Simulation summary

MACE-MPA-0 (machine-learned potential) run on Zn3Al2S5Se [No. 146] finished: lowest optical-branch frequency at the BZ center (negative for an imaginary mode) = 74.98 1/cm
WC+SOC run on CaBe2PAs [No. 107], in the SrBe2PAs lattice finished: theoretical band-gap energy = 0.60 eV
HSE run on TiHf2Ga [No. 123] finished: mean density of states in a window of roughly ±0.2 eV centred on EF = 0.598 states/eV per atom
r²SCAN run on Ta2Nb3C2N3 [No. 187] finished: ρph(300 K) in the ab plane = 25.95 uOhm cm, ρc (phonon-limited, 300 K) = 236.4 uOhm cm, electron-phonon coupling parameter = 0.488, electron mean free path (EMFP) at 300 K = 4.404 nm
PET-OMAD-S (machine-learned potential) run on ordered ZnS0.25Te0.75 [No. 160] (remark: without LO-TO splitting) finished: top zone-centre optical mode = 300 1/cm
GGA-PBEsol run on Zn2SnSiN4 [No. 82], ε_biax = +1% in the (001) plane finished: energy difference ΔE with respect to the unstrained lattice = 1.518 meV per atom, average in-plane stress (tensile positive) = 2.056 GPa
r²SCAN+D3(BJ)-ATM+SOC run on CaRhN [P4/mmm] finished: mean density of states in a window of roughly ±0.2 eV centred on EF = 0.411 states/eV per atom, average band velocity magnitude at EF = 6.852 10⁵ m/s, free-carrier plasma energy averaged over all directions = 5.857 eV, ħω_p,ab = 2.436 eV, Drude plasma frequency for light polarized along c = 9.542 eV, bulk resistivity × MFP, directional mean = 10.88 10⁻¹⁶ Ω m²
PET-OMat-S (machine-learned potential) run on NbNiRhAl3 [No. 139] finished: isotropic shear modulus μ (Hill approximation) = 65.60 GPa, Young's modulus (Voigt–Reuss–Hill average) = 173.1 GPa, highest Γ-point phonon frequency of the simulation cell = 347.1 1/cm, ΔE_mix vs. P4/mmm NbNi2Al3 and P4/mmm NbRh2Al3 = 23.71 meV per atom, ν (Hill average) = 0.319, polycrystalline P-wave velocity = 6.145 km/s